First-principles data

With r²SCAN, we obtain for Sn4Cd4SeS5Te2 (space group No. 107) (remark: doubtful: the cell and its end members may not have kept one structure) an enthalpy of mixing ΔH_mix from the P4mm end members Cd2Sn2Se3Te and Cd2Sn2S3Te of 4.908 meV atom⁻¹.
With PBEsol, we obtain for a thin (100)-oriented layer of CuHfSc (approximately 8 Å thick, with Au on the outermost Cu sites) an average nearest-neighbor distance of 2.759 angstrom, a thickness between the outermost atoms of 6.149 angstrom and a nearest-neighbor distance between a substituted site and the rest of the film of 2.798 angstrom.
Calculations on a neutral As_i center in NbTiCAs (space group No. 186) (32-atom supercell, referenced to the pure elements) with r²SCAN yield an energy of formation of 5.97 eV.
Calculations on a S_O center (site 2 of 6) in TaScMgO5 (space group No. 38) (1 in every 30 substituted) with PBEsol (remark: doubtful: the cell isn't fully relaxed) yield a calculated max. energy gap near E_F of 3.397 eV and a calculated energy gap between occupied and unoccupied states of 3.397 eV.
Calculations on a 2D form of SnMn2S6 (space group No. 12) (1L nanosheet) with rVV10 yield a cleavage energy E_cl of 0.39 J/m2.
Calculations on a neutral Cd vacancy (site 5 of 6) in Cd8S7Se (space group Pmm2) (32-atom cell, from the pure elements) with optB88-vdW (remark: doubtful: it includes the strain energy of another functional's geometry) yield an energy of formation of 3.40 eV.
With MACE-MPA-0 (machine-learned potential), we obtain for Pb substituting for Zr (site 3 of 4) in HfZr4CN4 (space group I4mm) (1 in 20) a substitutional energy of 6.19 eV.
Calculations on the ZrHf2Mg(1 1 0) surface (space group No. 99) (4.4 Å thick film) with PBEsol yield a surface energy of 1.55 J/m2.
With MS0, we obtain for the TiK2Br4I2(0 0 1) surface (space group No. 12) (12.5 Å thick film) an electron affinity χ of 4.42 eV.
With HSE06, we obtain for a Ni_Co center in Al2Cu2Co (space group No. 107) (1 in every 5 substituted) an electronic density of states near the Fermi level (within about 0.4 eV) of 0.236 states/eV per atom, an electron spin polarization in an energy window around E_F of -19.46 %, a total spin moment per cell of 5.63 μ_B and a largest atomic spin magnetic moment of 1.587 μ_B.
With HSE06, we obtain for a Ti_Al center in Al2Sr3P4 (space group No. 15) (doped with 25% titanium) a calculated energy gap between occupied and unoccupied states of 1.003 eV, a total spin moment per cell of 1 μ_B and a largest atomic spin magnetic moment of 0.762 μ_B.
Calculations on a Mn_Rh center in RhIr2Mo (space group No. 63) (1 in every 8 substituted) with TM yield an electronic density of states near the Fermi level (within about 0.4 eV) of 0.654 states/eV per atom.
With rev-vdW-DF2, we obtain for a (110) film of Ba2Pt3 (about 7 Å thick, with Ni for the outermost Pt) an electronic density of states near the Fermi level (within about 0.2 eV) of 0.562 states/eV per atom.
Calculations on a Sn_In center in InCu4Pd (space group No. 216) (1 in every 4 substituted) with PBEsol yield a substitutional energy of 0.07 eV.
Calculations on BiCaSrKO5 (space group No. 44) with PBEsol yield an average electron effective mass of 0.56 m₀.
With r²SCAN, we obtain for the Al5CuNi3Ir(1 1 0) surface (space group No. 99) (4.1 Å thick film) a surface energy of 1.76 J/m2.
Calculations on a Ta_W center in W2OF8 (space group No. 12) (1 in every 6 substituted) with PET-OMAD-S (machine-learned potential) (remark: doubtful: it includes the strain energy of another functional's geometry) yield a substitutional energy of -3.62 eV.
With r²SCAN, we obtain for a neutral Pd-on-Fe antisite (site 1 of 3) in Fe3PdNi4 (space group Pmma) (32-atom cell) an average outward displacement of the defect's nearest neighbors of 0.027 angstrom and a largest host-atom relaxation distance of 0.062 angstrom.
Calculations on the (010) surface of BaPbHgO2Br2 (space group Cm) (6.2 Å film) with HISS+SOC yield a valence band maximum below the vacuum level of 6.43 eV.
With PBEsol, we obtain for the Zn4CdSe2Te3(0 1 0) surface (space group No. 8) (8.5 Å thick film) an electron affinity χ of 3.70 eV.
With PBEsol, we obtain for GaCdPd6 (space group No. 187) (remark: doubtful: the cell and its end members may not have kept one structure) an enthalpy of mixing ΔH_mix from the P63/mmc end members Pd3Cd and Pd3Ga of 16.42 meV atom⁻¹.
With PBEsol, we obtain for the (100) surface of Ti3Zr2C2N3 (space group C2/m) (17.9 Å film) a vacuum work function of 3.85 eV.
With r²SCAN, we obtain for a neutral H_i center in PtRh9Ir2 (space group No. 123) (simulation box of 48 atoms) (remark: doubtful: the result may have an error that comes from the set-up or the analysis) an electronic density of states near the Fermi level (within about 0.4 eV) of 1.243 states/eV per atom.
With PBEsol+DMFT, we obtain for a Zn_Co center in Heusler Co2FeGe (1 in every 16 substituted) a largest screened d-shell local moment in the paramagnetic phase of 2.559 μ_B and a maximum short-time (τ = 0) d-shell moment of 2.748 μ_B.
Calculations on a Ba_Y center (site 2 of 3) in monoclinic Y2O3 (space group No. 12) (1 in every 12 substituted) with PBEsol yield a total spin moment per cell of 1 μ_B and a largest atomic spin magnetic moment of 0.330 μ_B.
With PBEsol, we obtain for a neutral Li_i center in Al3Ga5As8 (space group No. 1) (32-atom supercell, referenced to the pure elements) an energy of formation of 0.11 eV.
With HSE06, we obtain for an Al_Zn center (site 1 of 3) in Zn4Pt3La2Mg (space group No. 21) (1 in every 12 substituted) an electronic density of states near the Fermi level (within about 0.4 eV) of 0.447 states/eV per atom.
With r²SCAN, we obtain for Mg substituting for In (6-fold site) in In3S4 (space group I41/amd) (1 in 12) an electronic density of states near the Fermi level (within about 0.4 eV) of 0.280 states/eV per atom.
Calculations on a Pd_S center in GaS (space group No. 166) (1 in every 14 substituted) with HSE06+D3 yield a lattice parameter a of 3.576 angstrom, a cell length c of 23.02 angstrom, a ⟨d_NN⟩ (dopant site, 3-fold coordination) of 2.450 angstrom and a volume change per atom of -3.409 %.
Calculations on a Pb_In center in Al3InP3Sb (space group No. 25) (1 in every 4 substituted) with r²SCAN yield a lattice parameter a of 4.073 angstrom, a b of 4.083 angstrom, a cell length c of 11.59 angstrom, a ⟨d_NN⟩ (dopant site, 4-fold coordination) of 2.704 angstrom and a volume change per atom of 1.312 %.
With TM, we obtain for Ru2PtGa4 (space group I4/mmm) an electronic density of states near the Fermi level (within about 0.4 eV) of 0.402 states/eV per atom.
Calculations on Ge2SeO3 (space group No. 4) with HSE06 yield a calculated bandgap of 3.49 eV.